Computed values

Task: estimate the DD-PBE0 on HSE06 geometries result for a H–Sc defect pair (H_i–Sc_Al) in wurtzite aluminum nitride (charge 0, spin 1/2, about Cs symmetry, nucleus: N with 3 Al at 1.86 to 1.87 Å and 1 Sc at 2.05 Å, 2.44 Å from the atom with the most spin, mean of 2 alike) (remark: this charge is never the stable one).
Answer: isotropic ¹⁴N hyperfine coupling a 3.90 MHz, axial ¹⁴N hyperfine coupling b (A∥ = a + 2b) 2.29 MHz, quadrupole coupling eQVzz/h of ¹⁴N -0.94 MHz and net spin on the atom (in its Voronoi cell) 0.038 electrons